Calculated properties

With PBEsol on HSE06 geometries, we obtain for a Zn substitutional on Al next to an O vacancy in α-aluminum oxide [R-3c, #167] (charge +2, spin 1/2, about C1 symmetry, nucleus: O with 3 Al at 1.87 to 2.02 Å and 1 Zn at 2.00 Å, with the most spin) an isotropic hyperfine parameter a for ¹⁷O of -17.4 MHz, an axial component of the ¹⁷O hyperfine tensor, (A∥ − A_iso)/2 of -25.5 MHz, a ¹⁷O nuclear quadrupole coupling e²Qq/h of -3.66 MHz and a Voronoi spin population of the atom of 0.158 electrons.